DFT results

RbNaLi2O2 [Pmn2_1], (100) face, 6.9 Å slab by PBEsol → mean distance to the nearest neighbour 2.008 Å, distance between the film's outermost nuclei 6.492 Å, shortest distance between two atoms 1.741 Å
MgSiO3 (magnesium metasilicate) [C2/m], (001) face, 16.7 Å slab by PBE → mean distance to the nearest neighbour 1.705 Å, distance between the film's outermost nuclei 15.51 Å, shortest distance between two atoms 1.594 Å